First-principles data

When an Ir(Ge) center in alpha-GeTe is calculated with DD-RSH-CAM, the Ir–Te nearest-neighbour bond length for charge +1 is 2.67 Å, the iridium displacement from the lattice site in the +1 charge state is 0.28 Å, the Ir–Ge nearest-neighbour bond length for charge -3 is 2.45 Å and the iridium displacement from the lattice site in the -3 charge state is 2.99 Å.